Computed values

Q: What does r²SCAN give for GB diffusion of Cu in fcc Al, Σ9 (221)[1-10] symmetric tilt boundary (remark: this method missed its lab check)?
A: The E(substitutional Cu) − E(most stable Cu state there) is 0.15 eV, the relative energy of the substitutional Cu–vacancy pair on Al sites, referenced to the most stable Cu state there is 0.52 eV and the Cu interstitial(cy) energy relative to the Cu ground-state configuration there is 0.00 eV.

Task: estimate the RPBE result for copper diffusion along the (11-21)[1-100] symmetric tilt grain boundary in hexagonal close-packed ruthenium (remark: the same calculation in r2SCAN missed its lab check).
Answer: E(substitutional Cu) − E(most stable Cu state there) 0.00 eV and relative energy of the substitutional Cu–vacancy pair on Ru sites, referenced to the most stable Cu state there 1.71 eV